Q: What does MACE-MPA-0 (machine-learned potential) give for Eu2Rh2Al8SiGe3 [I4mm]?
A: The formation energy per atom is -0.58 eV per atom.

Q: What does PET-OMat-S (machine-learned potential) give for intermetallic Ag7In2Sn [Cm]?
A: The formation energy per atom is -0.03 eV per atom.

Q: What does DFT (LDA) give for Cu2ZnGa2Se4S [Cm]?
A: The formation energy per atom is -0.53 eV per atom.

Task: estimate the DFT-r2SCAN result for intermetallic Nb10MoWSn4 [I-42m].
Answer: formation energy per atom -0.19 eV per atom

Task: estimate the DFT-r2SCAN result for Rb2BaCd2S4 (rubidium barium cadmium sulfide) [C2/m].
Answer: formation energy per atom -1.37 eV per atom

Task: estimate the DFT-PBEsol result for SrMg5TeSe5 [P1].
Answer: formation energy per atom -1.28 eV per atom

Q: What does DFT-PBEsol give for intermetallic La2RhGa [P21/m]?
A: The formation energy per atom is -0.63 eV per atom.

Q: What does DFT-PBEsol give for V2WSi3Ge3 [C2]?
A: The formation energy per atom is -0.33 eV per atom.

Task: estimate the MACE-MPA-0 (machine-learned potential) result for La2ScInO6 (lanthanum scandium indium oxide) [P21/c].
Answer: formation energy per atom -3.18 eV per atom

Task: estimate the DFT (LDA) result for intermetallic MoCo3Ni4 [I4/mmm] (remark: doubtful: it includes the strain energy of another functional's geometry).
Answer: formation energy per atom 0.02 eV per atom

Task: estimate the DFT-HSE06 result for Mn3Fe8Si5 (manganese iron silicide) [Pm-3m].
Answer: formation energy per atom 0.22 eV per atom

Task: estimate the DFT-PBEsol result for TiHf2NbC4 (titanium hafnium niobium carbide) [R3m].
Answer: formation energy per atom -0.89 eV per atom

Q: What does DFT-r2SCAN give for CsRbInBiI6 [F-43m]?
A: The formation energy per atom is -1.16 eV per atom.

Task: estimate the DFT-HSE06 result for Lu4Zr3O12 (lutetium zirconium oxide) [P1].
Answer: formation energy per atom -3.67 eV per atom

Task: estimate the WC result for intermetallic Ag3Cu [P63/mmc] (remark: doubtful: it includes the strain energy of another functional's geometry).
Answer: formation energy per atom 0.09 eV per atom

Q: What does WC give for Sr3Sn2O7 (strontium tin oxide) [Cmcm] (remark: doubtful: it includes the strain energy of another functional's geometry)?
A: The formation energy per atom is -2.53 eV per atom.